DFT results

| formula | symmetry | system | observed | theory | result |
|---|---|---|---|---|---|
| Ba4As2Te | I-42d | - | - | hybrid DFT (HSE06) | calculated minimum direct band gap 1.76 eV; calculated band gap with SOC 1.64 eV |
| PaS<sub>2</sub>I | Cmcm | - | - | hybrid DFT (HSE06) | calculated minimum direct band gap 0.77 eV; calculated band gap with SOC 0.60 eV |
| In<sub>12</sub>Ga<sub>4</sub>BiP<sub>15</sub> | I-43m | - | - | DFT (r2SCAN) | calculated minimum direct band gap 0.99 eV |
| Mg<sub>2</sub>Sc<sub>4</sub>Te<sub>7</sub>Se | R3m | without spin polarization | - | r²SCAN+rVV10 | calculated minimum direct band gap 0.75 eV |
| CsMgTeBr | P-42m | - | - | hybrid DFT (HSE06) | calculated minimum direct band gap 3.43 eV |
| Fe<sub>8</sub>SnSe<sub>18</sub> | P-1 | - | - | hybrid DFT (HSE06) | calculated minimum direct band gap 0.83 eV |
| PbSe | Cmcm | - | PbSe (rocksalt, Fm-3m): smallest direct gap 0.29 eV (300 K, direct), band gap 0.26 eV (direct) | hybrid DFT (HSE06) | calculated minimum direct band gap 1.22 eV; calculated band gap with SOC 0.72 eV |
| Sr<sub>5</sub>V<sub>3</sub>O<sub>13</sub> | P-6 | - | - | hybrid DFT (HSE06) | calculated minimum direct band gap 3.78 eV; calculated band gap with SOC 3.74 eV |